First-principles data

EAM (force field) gives Zr4NiCu in P4/mmm a shear modulus (VRH average) of 40.52 GPa, an E_VRH of 108.4 GPa, a C11 of 135.6 GPa, a C12 of 88.27 GPa, a C13 of 102.7 GPa and a C33 of 145.9 GPa. GGA-PBEsol predicts that BaZn2AgGa in I4mm has a C33 of 72.20 GPa, a C44 of 19.23 GPa, a maximum zone-centre phonon frequency ω_max of the modelled cell of 183.1 1/cm, an E_mix (ref. BaZn3Ga and BaAg3Ga, both I4mm) of -8.946 meV atom⁻¹, a Poisson's ratio (Voigt–Reuss–Hill average) of 0.389 and a longitudinal sound speed in the polycrystalline material of 3.278 km/s.